Simulation summary

rhombohedral InGa₆P₇ (R3m, #160), +1% (0001) biaxial strain by r2SCAN+rVV10 → strain energy 2.489 meV per atom, mean in-plane stress (negative in compression) 1.883 GPa
C54 TiSi₂ (Fddd, #70), under uniaxial strain of +2.4% in the [100] direction by r2SCAN (remark: without LO-TO splitting) → ω_max(Γ) 433 cm^-1
Nb2RuNi (P4/mmm), on the lattice of W2RuNi by PBEsol → total magnetic moment per atom 0.0 μB/atom
scheelite LuNbO₄, +1% (001) biaxial strain by r2SCAN (remark: without LO-TO splitting) → ω_max(Γ) 790 cm^-1
tetragonal TaVSn₂ (I4mm, #107) by LDA → computed Eg 0.0 eV
tetragonal LiAu (P4/mmm, #123), (3+3) SL by HSE06 → computed Eg 0.0 eV
Y3SbSe2 (Immm) by LDA → DOS near EF (about ±0.2 eV) 0.410 states/eV per atom
orthorhombic Mg₃CdO₄ (Pmmm, #47), under uniaxial strain of +0.75% in the [100] direction by r2SCAN (remark: without LO-TO splitting) → ω_max(Γ) 584 cm^-1
hexagonal Ti₆HfSiC₄ (P-6m2, #187) by r2SCAN+rVV10+SOC → average volume per atom 13 Å³ per atom
tetragonal K₂CdSiTe₄ (I-42m, #121) by HLE17 → effective mass of electrons 0.44 m_e
Na2MgHgF6 (R3), +0.5% uniaxial strain along [1-100] by PBEsol → computed smallest direct gap 3.018 eV
tetragonal CdIn₂SnN₄ (I-42m, #121), same cell size and shape as CdIn₂GeN₄ by r2SCAN (remark: doubtful: the gap is so narrow that the bands may be crossed or inverted) → computed Eg 0.0 eV